DFT results

F-modified m-HfO2(001) with 7.6 nm⁻² bridge-bonded F, after 2:1 F-for-O substitution of 1.9 O nm⁻², 1.05 nm² cell by r2SCAN+rVV10 (remark: from a provisional projection; the starting surface has a lower form) -> ICOHP_avg of unbroken back bonds to F and O (pre-modification, surface Hf that bonds to 1 added F) -3.95 eV, ⟨ICOHP⟩ after modification (intact back bonds to F and O, surface Hf with 1 added F) -4.50 eV
reconstruction of the F-bearing fluorinated (-111) facet of m-ZrO2, with 4.5 O removed per nm² and 2 F put in place of each, 1.33 nm² cell by r2SCAN+rVV10 (remark: a rebuilt layer, which a real surface needn't reach; from a provisional projection) -> ICOHP_avg of unbroken back bonds to F and O (pre-modification, surface Zr that bonds to 1 added F) -3.91 eV, ⟨ICOHP⟩ after modification (intact back bonds to F and O, surface Zr with 1 added F) -4.14 eV